Simulation summary

Crystal	Case	Theory	Remark	Solute segregation energy, referenced to a substitutional site in bulk CoSi (negative values favour segregation) [eV]
Cl substituting for Si at the coincidence interface of B20 CoSi(001) with TiN(001)	solute on an Si site 1.3 Å from the interface, one per 0.77 nm², 4:9 cell match, 0° rotation, TiN strain -2.4% and -2.4%	r2SCAN meta-GGA	not checked against measurements; an idealized interface, with no sites tried inside the TiN; r2SCAN probably overstates its magnetism; the host has moments that may be an artifact; the interface was relaxed in a higher electronic state	-2.89